Computed values

compound	symmetry	method	result
TlCuScF6	C2	r²SCAN	nearest neighbours (Cu–F) 1.92 Å; nearest neighbours (Sc–F) 1.96 Å; nearest neighbours (Tl–F) 2.72 Å
Ag8Au	I4/mmm	r²SCAN	nearest neighbours (Ag–Ag) 2.89 Å; nearest neighbours (Ag–Au) 2.90 Å
AuS2Br	C2221	r²SCAN+rVV10	nearest neighbours (S–S) 1.94 Å; nearest neighbours (Au–S) 2.35 Å; nearest neighbours (Au–Br) 2.60 Å
AgGa6Sn	P-1	r²SCAN	nearest neighbours (Ag–Ga) 2.65 Å; nearest neighbours (Ga–Ga) 2.71 Å; nearest neighbours (Ga–Sn) 2.87 Å
Sr6SbP2Cl3	C2/m	r²SCAN+rVV10	nearest neighbours (Sr–P) 2.99 Å; nearest neighbours (Sr–Cl) 3.07 Å; nearest neighbours (Sr–Sb) 3.16 Å
K4SrNp3O12	Im-3m	r²SCAN+U	nearest neighbours (Np–O) 1.91 Å; nearest neighbours (Sr–O) 2.41 Å; nearest neighbours (K–O) 3.05 Å
Pt2Cu3Zn	Cmmm	r²SCAN	nearest neighbours (Pt–Cu) 2.59 Å; nearest neighbours (Pt–Zn) 2.60 Å; nearest neighbours (Cu–Cu) 2.63 Å
Sr5AuP	P21/m	r²SCAN	nearest neighbours (Sr–P) 2.99 Å; nearest neighbours (Sr–Au) 3.12 Å
TlMgPuCl6	P-31c	r²SCAN+rVV10	nearest neighbours (Mg–Cl) 2.51 Å; nearest neighbours (Pu–Cl) 2.73 Å; nearest neighbours (Tl–Cl) 3.15 Å
SrEuAg2S2F2	P4mm	r²SCAN	nearest neighbours (Eu–F) 2.48 Å; nearest neighbours (Sr–F) 2.48 Å; nearest neighbours (Ag–S) 2.70 Å
Rb2NaTlCl6	P21/c	r²SCAN+rVV10	nearest neighbours (Tl–Cl) 2.59 Å; nearest neighbours (Na–Cl) 2.73 Å; nearest neighbours (Rb–Cl) 3.27 Å
Eu3MnO6	R-3	r²SCAN+U	nearest neighbours (Mn–O) 1.93 Å; nearest neighbours (Eu–O) 2.32 Å